Simulation summary

Crystal  Method  N-H bond length of the adsorbed species [angstrom]
CH2NH on Al/Ru-terminated RuAl(110)  rev-vdW-DF2  1.02